Computed values

Within DFT-HSE06, platinum on the gallium site in monoclinic gallium oxide (charge 0, spin 1/2, on the Ga site with 6 O at a mean 2.00 Å, about C1 symmetry, nucleus: O with 2 Ga at 1.81 to 1.89 Å and 1 Pt at 2.23 Å, 2.23 Å from the atom with the most spin) is found to have a principal ¹⁷O hyperfine value (smallest in size) of -87.4 MHz, a principal ¹⁷O hyperfine value (middle in size) of -87.4 MHz, a principal ¹⁷O hyperfine value (largest in size) of -167 MHz and a core-polarization part of the isotropic ¹⁷O hyperfine coupling of 21.5 MHz.